{"formula": "IrTeF7", "sg": "P-1", "xc": "r2SCAN+rVV10", "crystallographic density Dx [g cm⁻³]": 5.55, "formation energy ΔEcp relative to the most competing phases [meV/atom]": 48, "E_coh [eV/atom]": 3.72}
{"formula": "orthorhombic LiInS₂", "sg": "No. 58", "xc": "r2SCAN+rVV10", "crystallographic density Dx [g cm⁻³]": 4.16, "formation energy ΔEcp relative to the most competing phases [meV/atom]": 62, "E_coh [eV/atom]": 3.66, "experimental value": "LiInS2 (orthorhombic, Pna21): density 3.54 g/cm³"}